Simulation summary

| formula | symmetry | system | functional | remark | result | measured |
|---|---|---|---|---|---|---|
| MnCdCl4 | - | two-dimensional (2D) nanosheet | LDA+U | - | calculated band gap 3.23 eV | - |
| Al4P2AsSb | Pmm2 | -1.5% uniaxial strain along [001] | PBEsol | - | calculated smallest direct gap 0.602 eV | - |
| Mo3P | I-42m | +1.6% uniaxial strain along [100], other dimensions held | BLYP | - | density of states within about 0.4 eV of the Fermi level 0.721 states/eV per atom | - |
| Fe3Au | Pm-3m | - | PBEsol | - | volume 12.7 Å³ per atom | - |
| α-NaAlO2 | - | -2.4% biaxial strain in the (0001) plane | PBEsol | - | calculated smallest direct gap 4.917 eV | - |
| As3Ga2AlN6 | Cm | - | PBE | - | electron effective mass 0.42 electron masses | - |
| Pb2OSe | P-4m2 | - | rVV10 | - | volume 25.0 Å³ per atom | - |
| AuCuSn2 | P-6m2 | -2% uniaxial strain along [1-100] | PBEsol | - | lattice constant a 4.179 Å; lattice constant c 10.55 Å; density 10.21 g/cm³; mean distance to the nearest neighbour 2.632 Å; shortest distance from Au to its first shell of neighbours 2.625 Å; longest distance from Au to its first shell of neighbours 2.853 Å | - |
| CaCdSn6S8 | P-42m | on the lattice of CaCdZn6S8 | PBE | - | density of states within about 0.4 eV of the Fermi level 0.441 states/eV per atom | - |
| VNbO4 | P-4m2 | at 4 GPa | PBEsol | - | magnetic moment 0.33 μB per atom | - |
| CdHgSTe | R3m | at 0.5 GPa | r²SCAN | - | volume 30.1 Å³ per atom | - |
| NiSe | F-43m | - | WC | - | calculated band gap 0.00 eV | - |
| TiNiAl2 | I4/mmm | +3% uniaxial strain along [001] | PBE | - | lowest optical phonon at the zone centre (negative if imaginary) 140.0 cm⁻¹ | - |
| B1 TiC | - | - | LDA | - | density of states within about 0.2 eV of the Fermi level 0.149 states/eV per atom; mean Fermi velocity 5.525 10⁵ m/s | - |
| Ru11Ni | Pmm2 | - | RPBE | - | volume 13.8 Å³ per atom | - |
| In3Al3N2Sb4 | P3m1 | - | PET-MAD-S 1.6 (machine-learned potential) | without LO-TO splitting | highest zone-center phonon 711 cm⁻¹ | - |
| AuPAsCl | R3m | - | PBEsol | - | density 6.512 g/cm³; mean distance to the nearest neighbour 2.552 Å; lattice constant a 3.932 Å; lattice constant c 19.33 Å; mean distance from the P site to its 7 nearest neighbours 2.725 Å | - |
| Cu2O | Pn-3m | +2.25% shear strain between [001] and [110] | PET-OMat-S (machine-learned potential) | - | energy relative to the unstrained cell 0.031 meV/atom; shear stress 0.010 GPa | - |
| Al6P5As | Cm | - | GFN1-xTB (tight binding) | without LO-TO splitting | highest zone-center phonon 426 cm⁻¹ | - |
| Al2S3 | Cc | -3% biaxial strain in the (001) plane | PBE0@PBE | - | calculated band gap 4.51 eV | unstrained Al2S3 (α, P61): band gap = 4.1 eV (300 K) |
| Y3GaN4 | Cmmm | - | PBEsol | - | bulk modulus 164 GPa | - |
| L10 FePd | P4/mmm | - | PET-OMat-S (machine-learned potential) | - | energy relative to the P3m1 structure -63.38 meV/atom | - |
| TiMo | Cmmm | -0.8% uniaxial strain along [010] | PBE | - | longest distance from Mo to its first shell of neighbours 3.184 Å; mean transverse strain 0.302 % | - |
| Mg3ZnO4 | Pm-3m | +1.6% biaxial strain in the (001) plane, other dimensions held | PBE | - | mean distance to the nearest neighbour 2.136 Å; shortest distance from O to its first shell of neighbours 2.136 Å; longest distance from O to its first shell of neighbours 2.171 Å | - |